DFT results

Within r2SCAN meta-GGA, the (100) surface of CaTaO2N (Pmc21) (ending in half a plane of CaO over O, from the bulk band edges) is found to have an electron affinity of 2.50 eV.
Within HSE06 hybrid DFT, the (010) surface of Sr2CdAs2 (Cmc21) (ending in Sr over As and Cd, from the bulk band edges) is found to have an electron affinity of 2.13 eV.
Within HSE06 hybrid DFT, a (010) slab of O7 Pb4 Rb2 (No. 2) (top layer Rb₂PbO₂, then O, from the bulk band edges) is found to have an electron affinity of 2.90 eV.
A (100) slab of Ag2 Ba1 F2 Se2 Sr1 (No. 99) (top layer SrAgSeF, then BaAgSeF, from the bulk band edges) was studied in r2SCAN meta-GGA, where its electron affinity equals 2.97 eV.
A (010) slab of Mn3 O4 Rb2 (No. 15) (top layer 2 Rb (out of Rb₂Mn₂O₂), then 2 O, Mn₂O₂ (out of Rb₂Mn₂O₂) and Mn, from the bulk band edges) was studied in HSE06 hybrid DFT (remark: The ionisation energy lies outside the usual range, so it may be wrong), where its electron affinity equals -0.37 eV.
A (112̄0) slab of Ba3 In1 La1 O6 (No. 167) (top layer 2 Ba, then 2 O, from the bulk band edges) was studied in HSE06 hybrid DFT, where its electron affinity equals -0.12 eV.
Within r2SCAN meta-GGA, the (11-1) surface of Mg3PtO2(BO3)2 (C2/m) (ending in O over 2 O, from the bulk band edges) is found to have an electron affinity of 3.99 eV.
Within r²SCAN+rVV10, a (101̄0) slab of Ge3 Se2 Te1 (No. 156) (top layer a half-occupied layer of GeTe, then GeSe, from the bulk band edges) is found to have an electron affinity of 4.14 eV.
The (010) surface of LiTa3O8 (C2/c) (ending in 2 O over 2 O and 2 Ta, from the bulk band edges) was studied in r2SCAN meta-GGA, where its electron affinity equals 5.53 eV.
Within r²SCAN+rVV10, a (100) slab of Ag2 Sn1 Te3 (No. 36) (top layer AgTe, then SnTe, from the bulk band edges) is found to have an electron affinity of 4.66 eV.
The (102) surface of MgMnGa4Se8 (P-4) (ending in Se over MnGa2Se3, from the bulk band edges) was studied in r²SCAN+rVV10, where its electron affinity equals 4.08 eV.
Within HSE06 hybrid DFT, the (001) surface of BaZn2(BO3)2 (P212121) (ending in half a plane of O over Ba, B, O, Zn, 3 O, Zn, BO, BO, Zn, 3 O, Zn, O, B, Ba, 2 O and Ba, from the bulk band edges) is found to have an electron affinity of 1.28 eV.